{"formula": "HI* + Cl* → HCl* + I* on Rh(111) predosed to 6.0 Cl per nm²", "case": "simulation cell of 1.01 nm² in the surface plane", "xc": "harmonic transition-state theory on RPBE//rev-vdW-DF2", "remark": "the barrier may be too low, as DFT didn't follow the whole path; DFT didn't follow the whole path", "log₁₀(k_1/s⁻¹), forward step, per site with θ = 1 for each adsorbed reactant, T = 200 °C": 4.4, "log₁₀(k_1/s⁻¹), forward step, per site with θ = 1 for each adsorbed reactant, T = 300 °C": 5.8, "log₁₀(k_1/s⁻¹), forward step, per site with θ = 1 for each adsorbed reactant, T = 400 °C": 6.7, "lg(k_rev/s⁻¹) at 300 °C, site-normalised, unit coverages": 0.6}
{"formula": "Au(111) clean surface", "case": "reaction H2O → OH* + H* (dissociative adsorption), 1.16 nm² slab cell", "xc": "r²SCAN+rVV10", "Bader charge of the reacting Au atom at the transition state [e]": 0.14, "Bader charge of the reacting O atom at the transition state [e]": -1.04, "Bader charge of the reacting H atom at the transition state [e]": 0.17}
{"formula": "aqueous conversion of [In(C3H2O4)3]³⁻ (octahedral, singlet, ligand bound by 6 carboxyl O) to [In(C3H2O4)3(H2O)]³⁻ (octahedral, singlet, ligand bound by 5 carboxyl O)", "case": "balanced by liquid water; ligand, in any protonation state: malonate", "xc": "LC-ωPBE-D3(BJ)/SMD//B3LYP-D4 with no outer waters", "remark": "not checked against measurements", "standard Gibbs energy change (ΔG°, 25 °C) [kJ mol⁻¹]": 32.1}
{"formula": "SiC (silicon carbide)", "sg": "F-43m, #216", "case": "S substituting for C at the C core of a 30° Shockley partial, Burgers vector 1/6⟨112⟩, line along ⟨110⟩, glide plane (111), core structure: glide set, with its core atoms paired along the line, one defect per 12.3 Å of line", "xc": "HSE06 on r²SCAN geometries", "remark": "the same calculation in r2SCAN missed its lab check in Si", "defect–dislocation binding energy at E_F = E_V + 0.53 eV, positive for attraction [eV]": 0.79, "defect–dislocation binding energy at E_F = E_V + 2.23 eV, positive for attraction [eV]": 3.04}
{"formula": "VSi2 (vanadium disilicide)", "sg": "P6222, #180", "case": "interstitial bromine (Br_i), Br on the Si site with the host atom pushed off it, p(Br2) = 1 bar, assuming no compound formation", "xc": "r²SCAN+rVV10 on rescaled r²SCAN geometries", "remark": "not checked against measurements; the lowest interstitial has a host atom off its site, which may take a high barrier to reach; in the undisturbed crystal it would dissolve less, bind to vacancies much more strongly and perhaps move faster", "log10 of the bromine solubility (atoms per host atom) at 100 °C": -111.5, "log10 of the bromine solubility (atoms per host atom) at 400 °C": -63.9, "log10 of the bromine solubility (atoms per host atom) at 800 °C": -41.7}
{"formula": "HfO2 (polar orthorhombic, No. 29) doped with La and Mo on 12.5% and 6.25% of the cation sites respectively", "case": "zero external stress, one Hf26La4Mo2O64 SQS supercell, one domain, index 1 for the long axis and 3 for the polar axis, pointing along P relative to fluorite", "xc": "DFT-HSE06", "remark": "not checked against measurements; uncertain, as one strain is very soft", "piezoelectric modulus d33 [pm/V]": -15.8, "piezoelectric modulus d31 [pm/V]": -102.6, "piezoelectric modulus d32 [pm/V]": 1.1, "piezoelectric modulus d15 [pm/V]": -59.0, "piezoelectric modulus d24 [pm/V]": 8.2}
{"formula": "a single W adatom on Cu(111) with Ir in a quarter of its top layer", "xc": "RPBE", "remark": "not checked against measurements; the adatom is metastable, as it's lower once it enters or rearranges the surface; it may sink or react before it hops; the added element's arrangement is assumed", "E_a for hopping along the fast-diffusion direction [eV]": 0.570, "adatom–substrate atom exchange barrier [eV]": 0.658}
{"formula": "CaF2", "sg": "Fm-3m", "case": "Ba on Ca's site, in the growth that favours it most, with chemical potentials relative to the elements of -10.36 eV for Ba and -10.54 eV for Ca", "xc": "r²SCAN with HSE06 band edges", "remark": "the defect may not keep this charge in a larger cell; not checked against measurements", "energy of formation for net charge -2 with the electron chemical potential at the VBM [eV]": 19.93}
{"formula": "TiSi (titanium monosilicide)", "sg": "Pnma, #62", "case": "migration of the sulfur interstitial, ∥ [010] (fastest axis), P_H2S = P_H2 = 1 bar, dilute behavior assumed, formation of compound phases excluded", "xc": "PBEsol + harmonic transition-state theory on rescaled r²SCAN geometries and vibrations", "remark": "not checked against measurements", "log₁₀[Φ/(atoms m⁻¹ s⁻¹)] at 100 °C": -38.5, "log₁₀[Φ/(atoms m⁻¹ s⁻¹)] at 400 °C": -12.7, "log₁₀[Φ/(atoms m⁻¹ s⁻¹)] at 800 °C": -0.6}
{"formula": "hydroxylated monoclinic HfO2(-111), with 2.3 terminal OH and 2.3 bridging OH per nm²", "case": "band of the Hf-O stretch of OH bonded to Hf (one mode per cell) at the reacting site before the step O-H* + SiH3(NSi2H6) → O-SiH3* + disilazane, 1.3 nm² cell", "xc": "rev-vdW-DF2", "remark": "not checked against measurements; less sure, as it couples to atoms that were held", "I_IR per cell (E ⊥ surface) [km/mol]": 25}
{"formula": "reaction (CH3)3CNH2* → CH3C(CH2)(CH3)NH2* + H* on Ru(0001) precovered with 0.6 p-cymene per nm²", "case": "1.59 nm² cell, cymene: p-cymene", "xc": "harmonic transition-state theory on r²SCAN+rVV10//rev-vdW-DF2", "remark": "the same calculation in rev-vdW-DF2 missed its lab check on clean surfaces' barriers; may be too fast, as any rise to the separated fragments isn't counted", "log10 k_fwd (s⁻¹) at 200 °C": 6.5, "log10 k_fwd (s⁻¹) at 300 °C": 7.5, "log10 k_fwd (s⁻¹) at 400 °C": 8.2}
{"formula": "α-germanium selenide", "case": "interstitial nitrogen (N_i)", "xc": "DFT-HSE06", "remark": "a lower state may be missing; this method missed its lab check", "charge-state transition level (+/−) referenced to the VBM [eV]": 0.22}
{"formula": "Si(100)-(2×1):H with one H bonded to each Si of every dimer", "case": "band of the bend of CH bonded to two C (mixed with the C-O stretch of O bonded to C and Ir; the higher in wavenumber of 2 such; 2 modes per cell) at the reacting site after the step Si-H* + Ir(acac)3 → Si-Ir(acac)2* + Hacac, lateral cell size 1.2 nm²", "xc": "rev-vdW-DF2", "remark": "the product may have lower forms", "harmonic vibrational frequency (intensity-weighted average) [cm^-1]": 1183}
{"formula": "amorphous In-Zn oxide (In:Zn = 1:3)", "case": "metal with a share of the trapped electrons at an O vacancy holding one H (charge -1; with two electrons trapped on metals)", "xc": "DFT-r2SCAN", "remark": "such values missed their lab check, which had only other elements; a learned potential made the glass; most sites may ionize in a larger cell; some sites aren't minima in HSE06; some sites include a lasting rearrangement of the glass; most sites are probably less stable than at charge +1", "unsigned ¹¹⁵In QCC (C_Q), avg. of 21 In sites [MHz]": 242, "minimum magnitude of the ¹¹⁵In quadrupolar coupling constant C_Q over 21 In sites [MHz]": 73, "¹¹⁵In nuclear quadrupole coupling constant C_Q (absolute value, maximum over 21 indium sites) [MHz]": 428, "site-to-site variation in the absolute ¹¹⁵In quadrupole coupling constant C_Q (1σ, 21 indium sites) [MHz]": 82, "average magnitude of C_Q = e²qQ/h for ¹¹⁵In over the 3 sites with In–O coordination number 3 [MHz]": 399, "average magnitude of C_Q = e²qQ/h for ¹¹⁵In over the 11 sites with In–O coordination number 4 [MHz]": 213}
{"formula": "loss of one Cl ligand from Al(N(CH3)2)Cl2* to form Al(N(CH3)2)Cl* and Cl* on NiAl(100) with Al termination", "xc": "rev-vdW-DF2", "remark": "this method missed its lab check", "activation energy from the adsorbed reactant [eV]": 0.25, "apparent activation energy relative to the gas-phase reactant [eV]": -2.83}
{"formula": "transition state of the gas-phase ligand exchange Ti(CH3)2Cp2 + AlCl3 → Ti(CH3)Cp2Cl + Al(CH3)Cl2", "case": "singlet pathway", "xc": "ωB97X-D3(BJ)", "modulus of the imaginary frequency ω‡ [cm^-1]": 65, "sum of Hirshfeld charges on the atoms of the first reactant [e]": 0.38}
{"formula": "otherwise clean InAs(110)", "case": "reaction In(CH3)2* → InCH3* + CH3* (decomposition of an adsorbed fragment; the group's CH3 moves to a surface In atom that is three or more bonds from its site, and its In atom bonds to a surface In atom that is bonded to its site) at two bonded surface atoms (In-CH3 and As-In(CH3)2), 1.57 nm² cell", "xc": "r²SCAN+rVV10", "d(C–In) at the TS (bond formed) [Å]": 2.27, "transition-state interatomic distance of the In–In bond made in the reaction [Å]": 4.01, "TS bond length of the In–C bond that is cleaved [Å]": 2.77, "lower bound on the imaginary frequency of the transition state [cm^-1]": 44}
{"formula": "wurtzite aluminum nitride", "sg": "P63mc, #186", "case": "complex of a substitutional titanium impurity at the aluminum site and interstitial hydrogen (Ti_Al–H_i), M_tot = 0 μ_B at q = +2, M_tot = 1 μ_B at q = +1, metastable state at q = +1", "xc": "DFT-HSE06", "remark": "one charge is never the lowest (negative U); the pair isn't bound at some charges; such values missed their lab check", "Franck–Condon shift d_FC in charge state +2, from the geometry of charge state +1 [eV]": 0.87, "Huang–Rhys factor on the q = +2 potential energy surface, starting from the q = +1 structure": 11, "ħω_eff, charge state q = +2, along the +2/+1 configuration coordinate [meV]": 70, "Franck–Condon shift d_FC in charge state +1, from the geometry of charge state +2 [eV]": 0.86, "Huang–Rhys factor on the q = +1 potential energy surface, starting from the q = +2 structure": 12, "ħω_eff, charge state q = +1, along the +2/+1 configuration coordinate [meV]": 64}
{"formula": "rutile tin dioxide", "sg": "P42/mnm, #136", "case": "complex of a substitutional gallium impurity at the tin site and a substitutional niobium impurity at the tin site (Ga_Sn–Nb_Sn), charge +1, spin 1/2, about Cs symmetry, nucleus: Sn with 6 O at 2.05 to 2.09 Å, 4.85 Å from the atom with the most spin, mean of 2 alike", "xc": "DD-PBE0 on HSE06 geometries", "local spin population from Voronoi analysis [electrons]": 0.000}
{"formula": "Al3Cu2", "sg": "P-3m1, #164", "case": "free-standing [0001] NW (diameter 0.86 nm), 20 atoms per unit cell, composition Al12Cu8", "xc": "DFT-r2SCAN", "remark": "this method missed its lab check on elements' work functions", "work function Φ [eV]": 4.63}
{"formula": "rearranged form of fluorinated α-Al2O3(1-102), with terminal F and bridging F, after replacing 1.6 O per nm² by 2 F each", "case": "lateral cell area of 1.22 nm²", "xc": "HSE06//r²SCAN+rVV10", "remark": "a rebuilt layer, which a real surface needn't reach", "VBM of the upper half of the slab vs. vacuum [eV]": -10.28, "lowest empty level of the top half of the slab, measured from vacuum [eV]": -2.71}
{"formula": "heavily doped SiGe (F-43m) with 1.56% substitution of Si by Tl ([Tl] = 3.7×10²⁰ cm⁻³)", "case": "ordered alloy, neutral dopants in a periodic supercell, undoped r2SCAN lattice parameters, without SOC", "xc": "DFT-r2SCAN", "remark": "the same calculation in HSE06 missed its lab check", "computed bandgap shift upon doping, measured between the host-like band edges [eV]": -0.122}
{"formula": "Cl-terminated Si0.5Ge0.5(100)-(2×1) with one Cl per dimer atom", "case": "etch step (*Si)2SiCl2 + H(g) → (*Si)SiHCl2 + *Si• (H• breaking the Si-Si back bond; once the site has reacted with 1 Cl2), at a site with one Si that starts bonded to Cl at 2.04, Cl at 2.06, Si at 2.33 and Si at 2.33 Å, whose 2.33 Å bond breaks, 1.22 nm² cell", "xc": "r²SCAN+rVV10", "remark": "not checked against measurements; includes the strain of a crowded layer; one random arrangement of the alloy", "reaction energy ΔE_r (product relative to isolated reactants) [eV]": -2.13}
{"formula": "H loss from cyclo[CH2CH2CH2CH2CH2CH2CHCH]* to the surface, giving cyclo[CH2CH2CH2CHCH2CH2CHCH]* + H*, on Pt(111)", "xc": "rev-vdW-DF2", "remark": "not checked against measurements", "surface reaction energy ΔE, each adsorbate in its own cell [eV]": 0.01}
{"formula": "amorphous In-Zn oxide (In:Zn = 2:1)", "case": "O atom (bonded to 3 In; 2.77 Å from the defect) at an O vacancy holding two H (charge 0; as two H on metals; the missing O was bonded to 3 In and 1 Zn; nearest metals In at 2.0 Å, In at 2.1 Å, In at 2.4 Å, Zn at 2.7 Å and In at 3.3 Å)", "xc": "HSE06 on r²SCAN geometries", "remark": "such values missed their lab check; a learned potential made the glass", "C_Q(¹⁷O) [MHz]": 5.23}
{"formula": "amorphous mixed oxide of indium, gallium and zinc in the atomic proportions 3:1:1", "case": "O atom (bonded to 4 In; 3.53 Å from the defect) at interstitial H (charge +1; as a hydroxyl; nearest metals In at 2.5 Å, Ga at 2.6 Å, In at 2.7 Å, In at 2.7 Å and In at 2.7 Å)", "xc": "LAK on r²SCAN geometries", "remark": "such values missed their lab check; a learned potential made the glass", "C_Q(¹⁷O) [MHz]": -2.75}
{"formula": "Al replacing Si near the interface of SiO2 on the polar Al0.25Ga0.75N surfaces", "case": "interface 1, a-SiO2 on the metal face of Al0.25Ga0.75N(0001), 2.4 Å into the SiO2, site coordinated by 4 O", "xc": "DFT-HSE06", "remark": "one site in one model; this method missed its lab check", "A_iso(17O) of the atom with the highest spin population, q = 0 [MHz]": -40.3}
{"formula": "cubic gallium arsenide", "case": "complex of a gallium-on-arsenic antisite and a substitutional zinc impurity at the gallium site (Ga_As–Zn_Ga), charge 0, spin 1/2, about Cs symmetry, nucleus: As with 4 Ga at 2.45 to 2.46 Å, 4.02 Å from the atom with the most spin, mean of 2 alike", "xc": "r²SCAN on HSE06 geometries", "remark": "probably depends on the cell's size; the isotropic part lacks core polarization; in a test radical the isotropic part was over 25% off the all-electron value", "isotropic part of the ⁷⁵As hyperfine interaction [MHz]": 36.9, "⁷⁵As dipolar hyperfine coupling A_dip (A∥ = A_iso + 2A_dip) [MHz]": 23.6}
{"formula": "bixbyite yttrium oxide", "case": "complex of a substitutional aluminum impurity at the yttrium site and a substitutional hafnium impurity at the yttrium site (Al_Y–Hf_Y), charge state -1, C1 symmetry", "xc": "RPBE at r²SCAN's lattice", "mean separation of the defect's aluminum atom from 2 neighbouring oxygen atoms [Å]": 1.802}
{"formula": "amorphous mixed oxide of indium, gallium and zinc in the atomic proportions 3:1:2", "case": "Zn atom (neighbours O at 1.90, 1.90 and 1.94 Å; H at 1.84 Å; nearest metal Ga at 2.92 Å; 1.84 Å from the defect) at an O vacancy holding two H (charge +2; as one H on metal and a hydroxyl; the missing O was bonded to 1 In and 2 Zn; nearest metals Zn at 1.9 Å, Zn at 2.0 Å, In at 2.1 Å, In at 3.3 Å and Ga at 3.4 Å)", "xc": "HSE06 on r²SCAN geometries", "remark": "such values missed their lab check; a learned potential made the glass; the sign means little, as η is near 1", "⁶⁷Zn quadrupole coupling C_Q (eQV_zz/h) [MHz]": 23.3, "η_Q": 0.98}
{"formula": "homogeneous gas reaction in which SiHI2CH3 and Al(CH3)3 swap ligands to yield SiI2(CH3)2 and AlH(CH3)2", "xc": "PW6B95-D3(BJ)//ωB97X-D3(BJ)", "remark": "not checked against measurements", "Δ_rH(298 K) [kJ mol⁻¹]": -11.1}
{"formula": "the transition state of the gas-phase ligand exchange ScBr3 + SiF4 → ScBr2F + SiBrF3", "case": "singlet path", "xc": "ωB97X-D3(BJ)", "incipient Si–Br bond distance [Å]": 2.51, "Si–Br Mayer bond order (forming bond)": 0.64}